DFT results

B<sub>3</sub>Ta<sub>3</sub>W [R3m] by MACE-MPA-0 (machine-learned potential) -> elastic stiffness c44 41.27 GPa, Voigt-Reuss-Hill Poisson ratio ν<sub>VRH</sub> 0.371, isotropic aggregate V<sub>P</sub> 4.926 km s⁻¹, transverse elastic wave velocity in the polycrystal 2.233 km s⁻¹, θ<sub>D</sub> from elastic constants 320.4 K
TiPt2Al5 [I4/mmm], -2.4% uniaxial strain along [100] by EAM (force field) -> elastic strain energy 2.375 meV per atom, stress along the uniaxial loading direction (positive for tension) -1.904 GPa
Al<sub>2</sub>B<sub>2</sub>NP<sub>3</sub> [P3m1] by GGA-PBEsol (remark: without LO-TO splitting) -> highest optical phonon frequency at Γ 855 cm⁻¹
LaMg<sub>2</sub>O<sub>6</sub>Ta [R-3], +3% axial strain along [11-20] at fixed cross-section by N12 (remark: doubtful) -> hole effective mass m<sub>h</sub>* harmonically averaged over directions 2.991 m0
CeNi<sub>2</sub>P<sub>2</sub> [I4/mmm] by RPA@r2SCAN (remark: doubtful: it includes the strain energy of another functional's geometry) -> ΔE<sub>f</sub> -1.05 eV per atom
CuO<sub>2</sub> [I4<sub>1</sub>/amd] by r2SCAN+D3(BJ) -> average DOS within approximately ±0.2 eV of the Fermi level 0.742 states/eV per atom, relative total energy (Cmcm phase taken as zero) -10.72 meV per atom
CdN<sub>2</sub>Si [P-6m2] by r2SCAN+rVV10 -> average DOS within approximately ±0.2 eV of the Fermi level 0.480 states/eV per atom, average Fermi velocity 3.974 10⁵ m/s
CsOsBr6 [R-3m] by vdW-DF2 -> net spin moment 0.38 μB/atom
HgS<sub>2</sub>Se<sub>3</sub>Zn<sub>4</sub> [R3m], (10-10) biaxial strain, ε = -1.6% by HSE -> a-axis length 4.046 Å, unit-cell parameter c 48.57 Å, mass density 5.607 g/cm³, avg. NN distance r<sub>NN</sub> 2.401 Å, minimum first-shell coordination distance d<sub>min</sub> of Zn 2.322 Å, longest center-to-vertex distance in the Zn coordination polyhedron 2.463 Å
PtSe<sub>8</sub>Sn<sub>2</sub>Ti [P2/m] by rev-vdW-DF2 (remark: doubtful: it relaxed to a cell whose proportions differ from the given one's by over 8%) -> ΔE<sub>f</sub> -0.50 eV per atom
rock-salt LuBi [Fm-3m] by vdW-DF2 -> cell volume per atom 32.9 A^3/atom
AsGa<sub>3</sub>InSb<sub>3</sub> [Amm2] by Hartree-Fock (remark: doubtful) -> lowest photon energy hν with α ≥ 10 μm⁻¹ 6.375 eV, optical reflectivity at a wavelength of 589 nm 17.82 %, 589 nm refractive index 2.461, extinction coefficient k at 589 nm 0.000, 193 nm refractive index 3.506, extinction coefficient k at 193 nm 0.187